Q: What does DD-PBE0 on HSE06 geometries give for a substitutional Ir dopant in diamond cubic Si (charge 0, spin 1/2, about C3v symmetry, nucleus: Si with 1 Ir at 2.31 Å and 3 Si at 2.35 to 2.39 Å, 2.31 Å from the atom with the most spin, mean of 3 alike)?
A: The spin density integrated over the atom's Voronoi cell is 0.047 electrons.